Computed values

| Formula | Space group | Theory | Remark | Result |
|---|---|---|---|---|
| Ti2Ni | Fd-3m | r2SCAN | - | electrons outside the atoms per formula unit 0.03 |
| Nb₁₄WGa | P4/mmm | r2SCAN | - | electrons per atom (filled shells, Ga 4p) 2.3; band centre from the Fermi level (filled shells, Ga 4p) -2.70 eV |
| Ba₂In₂Sn₅ | P4/mmm | r2SCAN | - | formation energy -0.38 eV per atom |
| Tl₃ScPa₂Te₆ | C2/m | r2SCAN+rVV10 | - | sizes of spin moments (with spin-orbit coupling, Sc) 0.27 μB; sizes of spin moments (with spin-orbit coupling, Pa) 1.25 μB; net spin moment (with spin-orbit coupling) 3.81 μB per formula unit |
| Ra4UN4 | C2/m | HSE06 | - | theoretical band gap 0.00 eV |
| MgRhGe | I4/mmm | r2SCAN | - | states at the Fermi level 0.21 per eV per atom |
| RbBe₂PH₂ | Cmcm | r2SCAN | - | electrons per atom (filled shells, Rb 4p) 6.0; band centre from the valence band top (filled shells, Rb 4p) -11.11 eV; electrons per atom (filled shells, P 3p) 4.0; band centre from the valence band top (filled shells, P 3p) -1.41 eV; electrons per atom (filled shells, H 1s) 1.1; band centre from the valence band top (filled shells, H 1s) -4.61 eV |
| VRhGa₂ | Fm3̄m | r2SCAN | - | permittivity at 633 nm (ε1) 6.8; permittivity at 633 nm (ε2) 14 |
| LiBaNdS3 | Pnma | HSE06 | 4f levels left out | theoretical band gap 2.70 eV |
| Zr₂MnGa₈ | P4/mmm | r2SCAN | - | bulk modulus 99 GPa |
| Hf₃CoGa₃ | C2/m | r2SCAN | - | mean Bader basin volume (Hf) 15.4 Å³; mean Bader basin volume (Co) 16.1 Å³; mean Bader basin volume (Ga) 19.4 Å³ |
| langasite-type Ba₃Ga₃NbSi₂O₁₄ | - | r2SCAN | - | energy above hull 0.0 meV/atom; cohesive energy 5.93 eV/atom; density 5.03 g/cm³ |
| HfCu₂Si₂ | I4/mmm | r2SCAN | - | volume 14.0 Å³ per atom |
| Au₂GaSn | Pmmn | r2SCAN | - | colour CIELAB (L*) 91; colour CIELAB (a*) -1; colour CIELAB (b*) 3; colour CIELAB (C*) 3 |
| Na₂Co(PO₄)F | P6₃/m | r2SCAN+U | - | largest spin moment within a sphere 2.61 μB; mean spin splitting in the top 1 eV of filled states 0.009 eV; mean spin splitting in the bottom 1 eV of empty states 0.001 eV; best other order less best altermagnet 0.6 meV per magnetic atom |
| KNaTiS₃ | Cmcm | r2SCAN+rVV10 | - | volume 25.3 Å³ per atom |